Calculated properties

HAsTeO5 in #14; r2SCAN+rVV10 shifted to the HSE06 gap; static index of refraction (electronic only): 1.92; electronic dielectric constant: 3.70; index of refraction n for 589 nm light: 1.97; double refraction at long wavelengths: 0.115; birefringence value (Δn) at λ = 589 nm: 0.131; Vd: 30
CuSrLi3N2 in #109; r2SCAN shifted to the HSE06 gap; static index of refraction (electronic only): 2.54; electronic dielectric constant: 6.46; index of refraction n for 589 nm light: 2.78; double refraction at long wavelengths: 0.244; birefringence value (Δn) at λ = 589 nm: 0.183; energy at which direct absorption first reaches 1 per micrometre: 1.53 eV
Pb2Tl3SbS6 in #12; r2SCAN shifted to the HSE06 gap+SOC; static index of refraction (electronic only): 3.54; electronic dielectric constant: 12.6; index of refraction n for 589 nm light: 3.39; double refraction at long wavelengths: 0.176; birefringence value (Δn) at λ = 589 nm: 0.375; energy at which direct absorption first reaches 1 per micrometre: 0.88 eV
V2ThCaO8 in #119; r2SCAN shifted to the HSE06 gap; static index of refraction (electronic only): 2.02; electronic dielectric constant: 4.06; index of refraction n for 589 nm light: 2.07; double refraction at long wavelengths: 0.167; birefringence value (Δn) at λ = 589 nm: 0.182; Vd: 27
EuSrBr2F2 in #99; r2SCAN+rVV10 shifted to the HSE06 gap; static index of refraction (electronic only): 1.78; electronic dielectric constant: 3.16; index of refraction n for 589 nm light: 1.81; double refraction at long wavelengths: 0.033; birefringence value (Δn) at λ = 589 nm: 0.037; Vd: 36
CaTl2F4 in #139; r2SCAN shifted to the HSE06 gap; static index of refraction (electronic only): 1.77; electronic dielectric constant: 3.13; index of refraction n for 589 nm light: 1.81; double refraction at long wavelengths: 0.010; birefringence value (Δn) at λ = 589 nm: 0.008; Vd: 29
CaMn4O6 in P21; r2SCAN+U shifted to the HSE06 gap; static index of refraction (electronic only): 2.24; electronic dielectric constant: 5.03; index of refraction n for 589 nm light: 2.59; double refraction at long wavelengths: 0.475; birefringence value (Δn) at λ = 589 nm: 1.002; energy at which direct absorption first reaches 1 per micrometre: 2.21 eV
K2GeTe4 in #14; r2SCAN+rVV10 shifted to the HSE06 gap; static index of refraction (electronic only): 2.66; electronic dielectric constant: 7.07; index of refraction n for 589 nm light: 3.34; double refraction at long wavelengths: 0.264; birefringence value (Δn) at λ = 589 nm: 0.511; energy at which direct absorption first reaches 1 per micrometre: 1.89 eV